Mo on Sn's site in rutile SnO2 (P42/mnm) (charge 0, spin 1, about C2h symmetry, nucleus: Sn with 6 O at 2.06 to 2.08 Å, 3.2 Å from the atom with the most spin, mean of 2 alike) was studied in PBEsol on HSE06 geometries (remark: not a gapped ground state in this method; the isotropic part lacks core polarization), where its a$_{iso}$(¹¹⁹Sn) equals -619 MHz and its ¹¹⁹Sn dipolar hyperfine coupling T (A∥ = a$_{iso}$ + 2T) equals -5.61 MHz.